DFT results

Crystal & Symmetry & Case & Theory & Remark & Result \\
\hline
HgZnC$_4$N$_4$S$_4$ & I$\bar{4}$ & - & r²SCAN+SOC & - & formation energy 0.05 eV per atom \\
double perovskite Cs$_2$NaScBr$_6$ & Fm$\bar{3}$m & - & r2SCAN & - & volume 34.1 Å³ per atom \\
Zn$_2$C$_3$ & C2/m & - & r2SCAN & - & lowest optical phonon at the zone centre (negative if imaginary) 85.32 cm⁻¹ \\
SrCdSn & P6$_3$mc & - & HSE06 & - & lowest optical phonon at the zone centre (negative if imaginary) 67.67 cm⁻¹ \\
Hg$_5$SSe$_3$Te & Imm2 & - & PBEsol & metallic, and in good metals electrons carry most of the heat; the lattice part leaves out scattering by electrons, so may be too high & lowest optical phonon at the zone centre (negative if imaginary) 14.14 cm⁻¹; mean lattice thermal conductivity at 300 K with a single isotope of each element 0.525 W/(m K) \\
TiV$_2$ & I4/mmm & - & r2SCAN & - & lattice constant a 3.069 Å; lattice constant c 9.298 Å; density 5.678 g/cm³; mean distance to the nearest neighbour 2.581 Å \\
gallium niobate & C2/m & under biaxial strain of +4.5% in the (010) plane & DD-r²SCANH+SOC & - & theoretical band gap 6.35 eV \\
Sn3Ge3SeSTe4 & Cm & - & r2SCAN & - & bulk modulus 29 GPa \\
Rb$_2$KTcO$_4$ & I$\bar{4}$ & at p = 10 GPa & r²SCAN0 & - & theoretical smallest direct gap 3.810 eV \\
In$_4$P$_2$AsSb & P3m1 & - & vdW-DF2 & - & volume 32.3 Å³ per atom \\
3R-tungsten diselenide & - & - & GFN1-xTB (tight binding) & doubtful: it relaxed to a cell whose proportions differ from the given one's by over 8% & energy relative to the trigonal prismatic (2H) structure -0.670 meV/atom \\
IrCu$_2$ & P$\bar{6}$2m & - & PBEsol & - & bulk modulus 217 GPa \\
Co$_2$PtNiAlSi & I2$_1$2$_1$2$_1$ & - & HISS & - & volume 13.0 Å³ per atom \\
FeIr$_2$ & P$\bar{3}$m1 & - & SevenNet-l3i5 (machine-learned potential) & - & volume 13.1 Å³ per atom \\
gallium(III) phosphide & P$\bar{6}$m2 & - & PET-OMAD-S (machine-learned potential) & - & energy relative to the zinc blende structure 477.4 meV/atom \\
Fr$_2$Au$_2$SeS & Amm2 & - & rVV10 & - & theoretical band gap 1.44 eV \\
ZrVSb & I4/mmm & - & PET-OMat-S (machine-learned potential) & without LO-TO splitting & highest zone-center phonon frequency 284 cm⁻¹ \\
Zr$_2$PtNiGe$_2$ & P$\bar{4}$m2 & - & optB88-vdW & - & theoretical band gap 0.35 eV \\
CaZn$_4$Se$_5$ & I$\bar{4}$m2 & - & optB88-vdW & - & hole mass (harmonic mean over directions) 0.716 m_e \\
BaMnAs & P4/nmm & using the BaMnP cell parameters & PBEsol+DMFT & - & largest lasting moment of a d shell in the paramagnet 2.211 μB; largest instantaneous moment of a d shell 2.775 μB \\
NaH$_2$I & Pmmn & - & r²SCAN+D3(BJ) & - & theoretical band gap 4.79 eV \\
Cs$_2$Rb$_3$KAt$_6$ & Cm & - & PBEsol & - & formation energy -1.47 eV per atom \\
ScIrRh$_6$ & Fm$\bar{3}$m & - & PBEsol & - & lowest optical phonon at the zone centre (negative if imaginary) 119.0 cm⁻¹; electron-phonon coupling constant λ 0.335; electrons' mean free path at 300 K 8.184 nm \\
La2Ni8AlSi & Immm & - & PBEsol & - & density of states within about 0.4 eV of the Fermi level 0.594 states/eV per atom; shear modulus (Hill average) 59.50 GPa; Young's modulus (Hill average) 157.1 GPa; Poisson's ratio (Hill average) 0.320; longitudinal speed of sound in a polycrystal 5.346 km/s; transverse speed of sound in a polycrystal 2.748 km/s \\
AgZnAlSe$_3$ & Cm & - & PBEsol & - & theoretical smallest direct gap 0.597 eV \\
ScRh3B2 & P6/mmm & on the lattice of YRh3B2 & PET-MAD-S 1.6 (machine-learned potential) & without LO-TO splitting & highest zone-center phonon frequency 590 cm⁻¹ \\
KHg$_2$AlS$_4$ & I222 & at p = 1.5 GPa & RS-DDH & - & theoretical band gap 2.65 eV \\
Ir3Ga2Al & P4/mmm & - & HSE06 & - & volume 13.6 Å³ per atom \\
Ti$_3$Se$_2$S$_4$ & C2/m & at p = 2 GPa & r²SCAN+D3(BJ) & - & density of states within about 0.2 eV of the Fermi level 0.148 states/eV per atom \\
AlBP$_2$ & Pmn2$_1$ & uniaxial [001] strain of +1.6% & LDA & - & volume 15.5 Å³ per atom \\
W3MoSe8 & P-6m2 & - & TASK & - & theoretical band gap 1.13 eV \\
AgInI4 & I-4 & - & PBEsol & - & static dielectric constant 6.7 \\